DFT results

crystal, space group, system, theory, remark, electron affinity [eV], experimental value
Be₂CdZnTe₃Se, "Cm, No. 8", "(0 1 0) slab, 4.1 Å film", r2SCAN, -, 2.7, -
HfSnO₄, "C2/m, No. 12", "(1 1 0) slab, 11.3 Å film", PBEsol, -, 4.9, -
ordered Ga₀.₅Al₀.₅As, "P3m1, No. 156", "(112̄0) slab, 6.0 Å film", PBEsol, -, 4.6, -
GeSc₂SeTe₃, "Imm2, No. 44", "(1 0 0) slab, 5.7 Å film", PBEsol, -, 4.2, -
K₄IrO₄, "I4/m, No. 87", "(1 0 0) slab, 7.8 Å film", PBEsol, -, 1.4, -
SiSn, Pmma, "(001) surface, 18.3 Å film, hydrogen-capped", PBE, -, 4.2, -
SnO₂, "P3₁21, No. 152", "(0001) slab, 12.5 Å film", PBE, -, 6.1, SnO2 (P42/mnm): electron affinity = 5 eV
Al₃PAs₂, "I4̄m2, No. 119", "(1 0 0) slab, 9.9 Å film", HSE06@PBE, -, 4.4, -
TiSnO₄, "I4̄m2, No. 119", "(1 0 0) slab, 7.6 Å film", PBE, -, 4.1, -
ordered Mg₀.₅Zn₀.₅Se, "P6₃mc, No. 186", "(101̄0) slab, 7.2 Å film", HSE06@PBE, -, 3.8, -
Mo₄SeS₃Te₄, -, 2D sheet, HSE06@PBE, doubtful, 4.2, -
InGaZnO4, R3m, "(11-20) surface, 6.6 Å film", r2SCAN, -, 4.4, -
ordered Sn₀.₅Si₀.₅O₂, "Pmn2₁, No. 31", "(1 0 0) slab, 8.9 Å film", PBEsol, -, 5.9, -
K₄ZnAs₂, "R3̄m, No. 166", "(112̄0) slab, 5.7 Å film", PBEsol, -, 1.6, -
ordered Ga₀.₅Al₀.₅N, "P3m1, No. 156", "(112̄0) slab, 9.4 Å film", PBE+D3, -, 3.5, -
In3Ga2As5, I-4m2, "(100) surface, 4.3 Å film", PBE, -, 4.0, -